Calculated properties

organosilicate glass (SiCOH) with CH3/Si = 2/3 (Si27C18O45H54 model), one CO2 molecule, site of lowest insertion energy in one supercell, nearest atom of the unperturbed glass 2.54 Å from its center, tightest contact O–H 2.63 Å by rev-vdW-DF2 on r2SCAN+rVV10 geometries (remark: not checked against measurements; the glass is a bond-switching model) -> E(host + dissolved gas) − E(host) − E(free gas) -0.42 eV